DFT results

Within an optimally tuned hybrid (PBE-based, with a spin-orbit correction), Ba5Nb4O15 [P-3m1] is found to have a calculated excess of the least direct gap over the band gap, by the optimally tuned hybrid of 0.03 eV.
a film of LiBr (110) on monoclinic HfO2 (10-1), lattice match 2 was studied in r2SCAN+rVV10, where its work of separation equals 0.881 J/m², its shortest distance across equals 1.82 Å and its interface dipole equals 0.799 eV.
the Ta (110)/Ba2ZnN2 (001) interface, lattice match 3 was studied in r2SCAN+rVV10 with HSE06 band edges (remark: this method failed a lab check: a barrier's change between two metals on one substrate), where its electron barrier equals 0.128 eV and its hole barrier equals 1.06 eV.
Within r2SCAN+rVV10, a film of LaNi2 (100) on ferroelectric orthorhombic HfO2 (100) is found to have a shortest distance across of 2.01 Å and an interface dipole of -1.24 eV.
F-43m InAs(110) on P-43n Ag3PO4(110) was studied in r2SCAN+rVV10 with HSE06 band edges, where its valence offset (film less substrate) equals 0.820 eV and its conduction offset (film less substrate) equals -0.658 eV.
Within r2SCAN+rVV10, a film of Na (100) on Tb (10-10), lattice match 2 is found to have a work of separation of 0.861 J/m², a shortest distance across of 3.37 Å and a contact potential of -0.718 eV.
a-Al0.9Ho0.1O1.29N0.14 deposited on GaN was studied in r2SCAN (remark: a learned potential made the glass), where its insulator density equals 3.65 g/cm³ and its insulator's optical permittivity equals 2.95.
a film of Re (10-10) on BP (110), lattice match 2 was studied in r2SCAN+rVV10 (remark: this method failed a lab check: work of separation), where its work of separation equals 3.66 J/m².
Fm-3m TiN(100) on P42/mnm FeGa3(101), fit 2 was studied in r2SCAN+rVV10, where its shortest distance across equals 1.81 Å and its interface dipole equals -1.34 eV.
Within r2SCAN, Ba4Te2I3 [P-3m1] is found to have a density of 4.66 g/cm³, an energy above competing phases of 36 meV/atom, a cohesive energy of 3.80 eV/atom and a states at Fermi level of 0.22 per eV per atom.
Fm-3m Ag(100) on C2/m Lu2Si2O7(010), fit 2 was studied in r2SCAN+rVV10, where its shortest distance across equals 2.43 Å and its interface dipole equals 1.25 eV.
the SrRuO3 (010)/SrTiO3 (100) interface was studied in r2SCAN+rVV10 with HSE06 band edges (remark: this method failed a lab check: a barrier's change between two metals on one substrate), where its electron barrier equals 0.998 eV and its hole barrier equals 2.34 eV. In experiments on SrRuO3 on SrTiO3, the Schottky barrier for electrons is 1.11 eV (single crystal, 300 K, Nb-doped, TiO2-terminated interface, local barrier, BEEM).